First-principles data

Crystal	Space group	System	Method	Remark	Defect formation energy at mid-gap [eV]
tetragonal CuAl3P2Se2	P-4m2	H_i defect, optimal growth conditions for forming the defect	r2SCAN with HSE06 band edges	-	1.70
rhombohedral ZnAlSbTe	R3m	N_Te defect, optimal growth conditions for forming the defect	r2SCAN+rVV10 with HSE06 band edges	-	2.86
RbTmO2	R-3m	C on O's site, in the growth that favours it most	r2SCAN with HSE06 band edges	further charges may be stable	5.01
spinel Y2ZnSe4	-	N_Se defect, optimal growth conditions for forming the defect	r2SCAN+rVV10 with HSE06 band edges	-	2.13
M'-type lutetium orthotantalate	-	V_Ta defect, optimal growth conditions for forming the defect	r2SCAN with HSE06 band edges	further charges may be stable	4.49
orthorhombic Mg2(BO3)F	Pnma	H_i defect, optimal growth conditions for forming the defect	r2SCAN with HSE06 band edges	-	1.09
tetragonal AgMg2InS4	I-42m	Co_Mg defect, optimal growth conditions for forming the defect	r2SCAN with HSE06 band edges	-	0.17
trigonal ordered Mg0.5Zn0.5O	P3m1	N_O defect, Wyckoff site 1a, (x, y, z) = (0, 0, 0.61), atomic chemical potentials minimizing the defect formation energy	r2SCAN with HSE06 band edges	-	2.62
RbNaZn2P2	P-3m1	interstitial H, in the growth that favours it most	r2SCAN with HSE06 band edges	further charges may be stable	1.27
rock-salt ScN	Fm-3m	O on N's site, in the growth that favours it most	r2SCAN with HSE06 band edges	further charges may be stable; Its formation energy is below zero at every Fermi level, so either the crystal takes up this defect in bulk, or a competing phase that would limit it isn't listed	-1.01
Mg3ZnTe4	P-43m	N on Te's site, in the growth that favours it most	r2SCAN+rVV10 with HSE06 band edges	further charges may be stable	1.53
orthorhombic Cd2ZnSe2S	Cmc21	V_Cd defect, optimal growth conditions for forming the defect	r2SCAN+rVV10 with HSE06 band edges	further charges may be stable	1.67